Simulation summary

With r²SCAN+rVV10, we obtain for polar orthorhombic (Pca21) HfO2 with Y on 6.25% of the cation sites and P on 6.25% of the cation sites (stress-free, one quasi-random Hf28Y2P2O64 cell, uniform polarization reversal through the tetragonal structure) (remark: not checked against measurements; the path passes a structure below both polar states; the tetragonal structure is distorted) a switching barrier of 37.9 meV per formula unit.

Calculations on wurtzite-type Al₀.₇₅Sc₀.₂₅N containing Zr at 6.25% of cation sites and charge-balancing cation vacancies at 2.08% of cation sites ((0001) film at +3% biaxial strain, one quasi-random Al32Sc12Zr3N48 cell) with r²SCAN+rVV10 yield a mean internal parameter u of 0.4234 and a mean in-plane stress (positive if tensile) of 7.7 GPa.

Calculations on nitrogen on the oxygen site near the interface of a-Al₂O₃ on a-InGaZnO₄ (2.7 Å into the amorphous InGaZnO4 from interface 2, at a site bonded to 1 Ga + 2 In + 1 Zn) with r2SCAN meta-GGA (remark: one site in one model; shallow levels aren't counted; the defect moves or rebonds away from this site; includes a wider rearrangement of the stack; a more oxidized form may be more stable) yield a stable charge with the Fermi level at the VBM of amorphous InGaZnO4 of 5 e and a stable charge with the Fermi level at the CBM of amorphous InGaZnO4 of -1 e.

With HSE06 on r²SCAN geometries, we obtain for 4H-SiC (P63mc) at a substitutional Mg doping level of 7.6×10²⁰/cm³ (1.56% of Si lattice sites) (periodic array of neutral dopants, site beside 4 C (quasi-cubic), at the undoped r2SCAN lattice, site symmetry 3m, no spin-orbit coupling) (remark: not checked against measurements; another form is close in energy, and other methods may prefer it) a shift on doping of the lowest level into which the conduction band edge splits (minority spin) of 0.011 eV, a spectral weight of the lowest level into which the conduction band edge splits (minority spin) of 66 %, a shift on doping of the second-lowest level into which the conduction band edge splits (minority spin) of 0.082 eV and a spectral weight of the second-lowest level into which the conduction band edge splits (minority spin) of 32 %.

With PBEsol ΔSCF on r²SCAN geometries, we obtain for an O atom (bonded to 3 Hf at 2.09 to 2.16 Å and 1 Ti at 2.32 Å; bonded to the added Ti; 4.3 Å into the monoclinic HfO2(010) from the electrode's outer plane) at Ti on Hf's site (3.2 Å into the monoclinic HfO2(010) from the electrode's outer plane) in a stack of m-HfO₂(010) between two Mo(110) contacts (5.6 extra O/nm²) (remark: atoms' shifts narrowly missed their lab check; one small model of the interface) a core-level O 1s binding-energy shift (relative to the same atom without the defect) of -0.30 eV, an initial-state part of the O 1s shift (relative to the same atom without the defect) of -0.14 eV and a final-state (screening) part of the O 1s shift (relative to the same atom without the defect) of -0.16 eV.

With BEEF-vdW on rev-vdW-DF2 geometries, we obtain for an ordered monolayer of the alcohol C8H18O (R-OH → RO* + ½ H2, R = octyl) on clean gold (111) surface (4.58 molecules per nm², 1 per cell) (remark: this kind of calculation missed its lab check; such changes were mostly too negative; without the herringbone reconstruction) a change in work function on coating of -0.61 eV.

Calculations on the ligand transfer F* + GaCl3 → Cl* + GaFCl2, which hands Cl to a top Si atom (originally bonded to 3 O and 1 F) on non-crystalline SiO₂ with 4.1 F atoms per square nanometre (1.45 nm² cell) with r²SCAN+rVV10 (remark: this method missed its lab check on barriers; one patch of a glass that a learned potential made; the surface is metastable, as it has a lower form) yield an activation barrier (from the adsorbed state) of 1.23 eV, a transition-state energy (relative to the separated reactants) of 0.53 eV, a reverse barrier (from the adsorbed products) of 0.64 eV and an overall barrier (largest rise from any state to a later one, desorption included) of 1.62 eV.

With HSE06+D3(BJ)//r²SCAN+rVV10, we obtain for a 4-atom Ti cluster on bare GaN(10-10) (lowest form found, unreacted with the surface) (remark: the same calculation in r2SCAN+rVV10 missed its lab check; the intact adatom is only metastable; rests on an intact structure that is metastable against reacting with the surface; the flat form isn't level) a binding energy per atom against isolated adatoms (positive if bound) of 0.06 eV.

With RPBE on r²SCAN+rVV10 geometries, we obtain for (0001)-oriented wurtzite AlN between shorted (001)-oriented silver electrodes (8 cation planes thick, fcc Ag strained to fit the film, abrupt single-domain model) (remark: the same calculation in HSE06 missed its lab check; the electrode is strained by up to 7.0%; an electrode reconstructed) an electron barrier (interface that the polarization points away from) of 3.51 eV, an electron barrier (interface that the polarization points toward) of 2.11 eV, a hole barrier (interface that the polarization points away from) of 0.79 eV and a hole barrier (interface that the polarization points toward) of 2.19 eV.

With r2SCAN meta-GGA, we obtain for Pd migration along the Ti-terminated Rh(111)/TiN(111) coincidence interface (matched at 16:13 surface cells, rotated by 13.9°, TiN strained by -0.4% and -0.4%) (remark: this method missed its lab check; an idealized interface) an energy of the substitutional Pd above the most stable state of Pd there of 0.00 eV.

Calculations on SiH2I adsorbed on Ru/Si-terminated CsCl-type RuSi(110) precovered with 3.1 PF3 per nm² (0.97 nm² cell) with rev-vdW-DF2 yield a shortest bond from adsorbate Si to surface Ru of 2.38 Å, a shortest bond from adsorbate I to surface Ru of 2.83 Å, a Si-H bond length within the adsorbate of 1.50 Å and a Si-I bond length within the adsorbate of 2.61 Å.

With r²SCAN ΔSCF on r²SCAN+rVV10 geometries, we obtain for a C atom (bonded to 3 H and C; one of 4 alike) of intact adsorbed Zr(NEtMe)4 on clean Si(100)-p(2×2) with buckled dimers (coverage 0.42 per nm²) (remark: its lab check passed, but had no case like this; partly dissociated, with a bond stretched by over 18%) a core-level C 1s binding energy (from the vacuum level of the adsorbate-free surface, calibrated to one measured line) of 290.28 eV.

With r²SCAN with half a core hole, we obtain for an O atom (neighbours Ga at 1.87 Å (which has 4 O), Zn at 1.96 Å (4 O), Zn at 2.02 Å (4 O), Zn at 2.07 Å (4 O)) in low-density a-InGaZnO₄ (ρ = 5.53 g/cm³) (defect-free, quenched sample 7, 1 eV broadening, energy scale calibrated to ZnO's measured peak) (remark: not checked against measurements; a learned potential made the glass) a peak cross-section of the O K-edge absorption (1st of 2 peaks) of 1.30 Mb and a peak cross-section of the O K-edge absorption (2nd of 2 peaks) of 0.48 Mb.

Calculations on a Zn atom (bonded to 6 O; 3.81 Å from the defect) at an O vacancy (charge 0; the missing O was bonded to 1 In and 3 Zn; nearest metals In at 1.9 Å, Zn at 2.0 Å, Zn at 2.3 Å, Zn at 2.4 Å and In at 2.9 Å) in amorphous In-Zn oxide (In:Zn = 1:1) with r2SCAN meta-GGA (remark: such values missed their lab check; a learned potential made the glass; it may ionize in a larger cell) yield a quadrupole coupling C_Q of ⁶⁷Zn of 8.4 MHz and a field-gradient asymmetry η of 0.84.

Calculations on the H–vacancy complex (Hᵢ–V_As) in CuAu-type In₀.₅Ga₀.₅As (In and Ga in alternate (001) planes (the real alloy is mostly random), charge +2, C2v symmetry, local vibrational mode: the 3rd highest of 3, a bend or wag of H across its bonds to In and In) with RPBE at r²SCAN's lattice (remark: the structure may be metastable in r2SCAN) yield a harmonic wavenumber (64-site cell, one k-point) of 515 cm-1.

With HSE06 on r²SCAN geometries, we obtain for an O atom (bonded to 2 In and 1 Ga; 3.16 Å from the defect) at interstitial H (charge +1; as a hydroxyl; nearest metals In at 2.5 Å, In at 2.6 Å, In at 2.8 Å, Ga at 2.9 Å and In at 3.0 Å) in amorphous In-Ga oxide (In:Ga = 2:1) (remark: such values missed their lab check; a learned potential made the glass; includes a lasting rearrangement of the glass) a quadrupole coupling C_Q of ¹⁷O of 3.15 MHz.